Calculated properties

With DFT-r2SCAN, we obtain for cleavage fracture on a (0001) plane decorated with Ta_Ru substitutional defects in ruthenium (P6$_{3}$/mmc) (1 Ta per 2 primitive in-plane unit cells (planar density 7.9 × 10¹⁴ cm⁻²), electrically neutral cell, fracture plane between layers initially 2.13 Å apart) (remark: this method missed its lab check) a relaxed ΔW$_{sep}$ per Ta atom (bulk-to-surface E$_{seg}$, negative if embrittling) of -0.10 eV and a change in relaxed work of separation ΔW$_{sep}$/W$_{sep}$,0 relative to the pure crystal of -2.2 %.

With PBEsol on rescaled r²SCAN geometries, we obtain for cleavage fracture on a (111) plane decorated with Ta_Rh substitutional defects in rhodium (Fm$\bar{3}$m) (1 Ta per 4 primitive in-plane unit cells (planar density 4.0 × 10¹⁴ cm⁻²), electrically neutral cell, fracture plane between layers initially 2.19 Å apart) (remark: the same calculation in r2SCAN missed its lab check; may be of another magnetic state) a relaxed ΔW$_{sep}$ per Ta atom (bulk-to-surface E$_{seg}$, negative if embrittling) of 0.39 eV and a change in relaxed work of separation ΔW$_{sep}$/W$_{sep}$,0 relative to the pure crystal of 5.1 %.